First-principles data

Formula; Case; Functional; Remark; Shortest bond from adsorbate Rh to surface Rh [Å]; Shortest bond from adsorbate C to surface Rh [Å]; Shortest bond from adsorbate H to surface Rh [Å]; Longest Rh-C bond length within the adsorbate [Å]; Longest C-O bond length within the adsorbate [Å]; Rh-H bond length within the adsorbate [Å]
RhH(CO)4 adsorbed on Rh(111) precovered with 10.2 O per nm²; 1.57 nm² cell; rev-vdW-DF2; it may split as it lands; 2.79; 1.94; 1.72; 2.19; 1.17; 1.76